Simulation summary

Crystal; System; Method; Remark; Thermochemical threshold at 0 K [eV]
gas-phase dissociative electron attachment e⁻ + Mg(NEt2)(OH) → Mg(NEt2)⁻ + OH; -; B2GP-PLYP-D3(BJ)//ωB97X-D3(BJ); not checked against measurements; 3.74
gas-phase dissociative electron attachment e⁻ + Hf(NMe2)3(OMe) → Hf(NMe2)3⁻ + OCH3; -; r²SCAN-D4//ωB97X-D3(BJ); not checked against measurements; 4.95
gas-phase ion-pair formation e⁻ + BMe2(OMe) → BMe(OMe)⁺ + CH3⁻ + e⁻; -; PBE0-D3(BJ)//ωB97X-D3(BJ); not checked against measurements; 10.11
gas-phase dissociative electron attachment e⁻ + nBuNH2 → CH3CH2CH2CH2NH + H⁻; parent molecule: butylamine; ωB97M-V//ωB97X-D3(BJ); not checked against measurements; 3.42
the gas-phase dissociative electron attachment e⁻ + FeCpH → FeH + Cp⁻; -; ωB97M-V//ωB97X-D3(BJ); "not checked against measurements; unsure, as CCSD(T) disagrees"; 1.77
electron-induced dipolar dissociation of gaseous MnO(OH)2 into MnO(OH)⁺ and OH⁻; -; ωB97M-V//ωB97X-D3(BJ); "not checked against measurements; spin-contaminated"; 10.89
capture of a free electron by vapor-phase Sb(NH2)2 with dissociation to Sb(NH2)⁻ + NH2; -; r²SCAN-D4//ωB97X-D3(BJ); not checked against measurements; 1.58
gas-phase electron-impact dissociative ionization e + IrBr(CO)3 → Ir(CO)3⁺ + Br + 2e; -; CCSD(T)//ωB97X-D3(BJ); not checked against measurements; 11.14
the gas-phase dissociative electron attachment e⁻ + HfH2F2 → HfH2F + F⁻; -; ωB97M-V//ωB97X-D3(BJ); "not checked against measurements; a structure keeps a stray imaginary mode"; 3.92
the gas-phase ion-pair formation e⁻ + GeH2I2 → GeH2I⁺ + I⁻ + e⁻; -; CCSD(T)//ωB97X-D3(BJ); not checked against measurements; 7.39
F atom elimination from GeFCl2 upon gas-phase electron capture to leave the GeCl2⁻ anion; -; PBE0-D3(BJ)//ωB97X-D3(BJ); not checked against measurements; 1.66
the gas-phase ion-pair formation e⁻ + phenol → Ph⁺ + OH⁻ + e⁻; -; PBE0-D3(BJ)//ωB97X-D3(BJ); not checked against measurements; 11.35
gas-phase electron-impact dissociative ionization LaO + e⁻ → O⁺ + La + 2e⁻; -; CCSD(T)//ωB97X-D3(BJ); "not checked against measurements; includes a large, rough spin-orbit shift; spin-contaminated; an atom's spin-orbit lowering may be too small"; 21.42
the gas-phase dissociative ionization e⁻ + Mg(OH)(OMe) → Mg(OH) + OCH3⁺ (rearranged) + 2 e⁻; -; CCSD(T)//ωB97X-D3(BJ); not checked against measurements; 11.31
OH⁻ + SiF(OH) fragmentation channel in DEA to gaseous SiF(OH)2; -; B2GP-PLYP-D3(BJ)//ωB97X-D3(BJ); not checked against measurements; 1.67
the gas-phase dissociative electron attachment e⁻ + Al(O)H → AlO + H⁻; -; B2GP-PLYP-D3(BJ)//ωB97X-D3(BJ); not checked against measurements; 2.70
the gas-phase dissociative ionization e⁻ + SnFBr3 → SnBr3⁺ + F + 2 e⁻; -; r²SCAN-D4//ωB97X-D3(BJ); not checked against measurements; 12.80
the gas-phase dissociative ionization e⁻ + C2HF5 → CHF2CF2 + F⁺ + 2 e⁻; parent molecule: pentafluoroethane; ωB97M-V//ωB97X-D3(BJ); -; 22.83
the gas-phase dissociative ionization e⁻ + ZrF2(OH) → ZrF(OH)⁺ + F + 2 e⁻; -; CCSD(T)//ωB97X-D3(BJ); not checked against measurements; 13.68
gas-phase dissociative ionization e⁻ + Ru(CO)3(CNMe) → Ru(CO)2(CNMe) + CO⁺ + 2 e⁻; CNMe: methyl isocyanide; ωB97M-V//ωB97X-D3(BJ); not checked against measurements; 15.86
gas-phase ion-pair formation e⁻ + LaCl2(NEtMe) → LaCl2⁻ + NEtMe⁺ (rearranged) + e⁻; -; r²SCAN-D4//ωB97X-D3(BJ); not checked against measurements; 7.71
gas-phase dissociative electron attachment e⁻ + AlMeBr2 → AlBr2⁻ + CH3; -; PBE0-D3(BJ)//ωB97X-D3(BJ); not checked against measurements; 0.98
gas-phase reaction e + ZrCl2Br → ZrClBr + Cl⁺ + 2e; -; B2GP-PLYP-D3(BJ)//ωB97X-D3(BJ); not checked against measurements; 18.16
electron-induced dipolar dissociation of gaseous MoOClI into O⁻ and MoClI⁺; -; B2GP-PLYP-D3(BJ)//ωB97X-D3(BJ); not checked against measurements; 13.74